Co2Ni4P3 (Amm2) by PET-OMat-S (machine-learned potential) -> bulk elastic modulus 209 GPa